nickel disulphide (NiS2) [P63mc]; HSE06+D3(BJ); electronic DOS in a window of about ±0.2 eV centered on the Fermi energy: 0.197 states/eV per atom; VRH shear modulus G: 36.02 GPa; Hill Young's modulus E_H: 91.36 GPa; elastic tensor component C11: 207.8 GPa; elastic tensor component C12: 81.11 GPa; elastic tensor component C13: 30.90 GPa
ZrWS3Se [Pm], under uniaxial strain of +3% in the [001] direction; GFN1-xTB (tight binding) (remark: doubtful: it relaxed to a cell whose proportions differ from the given one's by over 8%); electronic DOS in a window of about ±0.2 eV centered on the Fermi energy: 0.873 states/eV per atom; energy relative to the unstrained structure: 3.978 meV per atom; uniaxial stress (+ tensile, − compressive): 1.959 GPa
Hf6CoSe2 [P-62m], under uniaxial strain of +2.4% in the [1-100] direction; r²SCAN+rVV10; electronic DOS in a window of about ±0.2 eV centered on the Fermi energy: 0.480 states/eV per atom; energy relative to the unstrained structure: 5.288 meV per atom; uniaxial stress (+ tensile, − compressive): 3.924 GPa
MnCo [Pm-3m]; WC; electronic DOS in a window of about ±0.2 eV centered on the Fermi energy: 0.845 states/eV per atom; average band velocity magnitude at E_F: 3.366 10⁵ m/s; spin polarisation in the vicinity of the Fermi level: 82.42 %; largest single-site spin moment (m_max): 2.691 μB